compound	space group	case	method	remark	isotropic ¹⁷⁷Hf hyperfine coupling a [MHz]	axial ¹⁷⁷Hf hyperfine coupling b (A∥ = a + 2b) [MHz]
monoclinic HfO2	P21/c	interstitial Rh, charge +2, spin 1/2, about Ci symmetry, nucleus: Hf with 7 O at 2.02 to 2.29 Å, 4.72 Å from the atom with the most spin, mean of 2 alike	r²SCAN on HSE06 geometries	hardly checked against measurements for such a metal; the isotropic part lacks core polarization	6.99	1.38